DFT results

monoclinic (P21/c) Hf0.5Zr0.5O2 with Sr on 6.25% of the cation sites and Ta on 12.5% of the cation sites, stress-free, one quasi-random Hf13Zr13Ta4Sr2O64 cell
functional: r²SCAN+rVV10
Bader charge of Ta (average): 3.02 e
Bader charge of Hf (average): 2.72 e
Bader charge of Zr (average): 2.68 e
Bader charge of Sr (average): 1.59 e
Bader charge of O (average): -1.34 e